According to r2SCAN+rVV10, SiH<sub>2</sub>Cl<sub>2</sub> adsorbed on bare Ge(111), with adatoms and rest atoms (2×2) (0.60 intact molecules per nm²) (remark: at best metastable, as a reacted form is lower in r2SCAN+rVV10) has a shortest nonbonded distance from adsorbate Cl to surface Ge of 3.86 Å, a largest change in Si-Cl bond length on adsorption of 0.003 Å and a largest change in Si-H bond length on adsorption of 0.003 Å.